DFT (r2SCAN) run on LaGeAsO6 in P312, no. 149 finished: bulk modulus = 167 GPa
DFT (r2SCAN) run on TlGdTi2O6 in Pmn21, no. 31, (210) face finished: surface energy = 0.52 J/m2
hybrid DFT (HSE06) run on Bi4Au2O9 in P-421c, no. 114 finished: formation energy = -0.75 eV/atom
DFT (r2SCAN) run on CaZrTa2O2N4 in P1, no. 1, (001) face finished: surface energy = 1.58 J/m2